Simulation summary

We ran PBEsol on r2SCAN geometries on Y substituting for Ti in amorphous TiSi (site-averaged) (remark: not checked against measurements; a learned potential made the glass; some hops end in hardly any well; sites were chosen for an easy hop of the host's atom) and found that its barrier to hop into a neighbouring Ti vacancy is 0.79 eV and its activation energy of the vacancy hop relative to Ti's own (barrier difference less binding) is -0.81 eV. When Ge on Ti's site in amorphous Ti42Si8N50 (mean over sites) is calculated with PBEsol on r2SCAN geometries (remark: not checked against measurements; a learned potential made the glass; other atoms move most in some hops; some hops don't start from their lowest state; sites were chosen for an easy hop of the host's atom), the barrier to hop into a neighbouring Ti vacancy is 0.53 eV and the activation energy of the vacancy hop relative to Ti's own (barrier difference less binding) is -0.93 eV.